Simulation summary

GeO₆Si₂ (C222, #21) by r2SCAN → mean atomic volume 14.5 Å3/atom
GeO₃Sn (R3m, #160) by vdW-DF-cx → mean atomic volume 14.2 Å3/atom